DFT results

compound & system & functional & remark & result \\
\hline
α-cristobalite SiO$_2$(101) surface with 4.9 single silanol groups per nm² & O atom (in C3H8O2V; bonded to C and V; accepting an H bond from O) of the adsorbed product of the step O-VO(OiPr)2* → O-VHO(OiPr)* + Me2C=O (earlier: VO(OiPr)3 binds at O-H and loses OiPr as iPrOH), surface coverage 0.61 nm⁻² & r²SCAN+rVV10 & the product may have lower forms & bond length O-C 1.45 Å; bond length O-V 1.75 Å; hydrogen-bond length from H to its acceptor (accepted from O) 1.80 Å; height above the adsorbate-free surface's top heavy atom 1.5 Å \\
TiO$_2$(101) (anatase, clean surface) & O atom (bonded to C, and to Ti of the surface) of intact adsorbed CoCp(CO)2, surface coverage 0.86 nm⁻² & r²SCAN+rVV10 & - & bond length O-C 1.16 Å; bond length O-Ti (to the surface) 2.39 Å; height above the adsorbate-free surface's top heavy atom 1.4 Å \\
hydroxylated MgO(111) surface with 13.1 bridging OH groups per nm² & O atom (in C5H7O2, which has no bond to the surface; bonded to C; accepting 2 H bonds from O; one of 2 alike) of reacted acetylacetone (enol) (split into C5H7O2 (with no bond to the surface) and H (on O)), surface coverage 1.09 nm⁻² & r²SCAN+rVV10 & other products may be lower & bond length O-C 1.26 Å; shortest hydrogen-bond length from H to its acceptor (accepted from O) 1.60 Å; height above the adsorbate-free surface's top heavy atom 2.3 Å \\